DFT results

At the r2SCAN+rVV10 level, orthorhombic Cs3InBiAs [Ima2] shows a shear modulus of 6 GPa and a Young's modulus of 16 GPa. According to r2SCAN, with independent particles, tetragonal CrMn4Cu2Al5Si6 [P4mm] has a film's extinction coefficient k at 365 nm of 2.40 and a film's refractive index n at 365 nm of 3.93.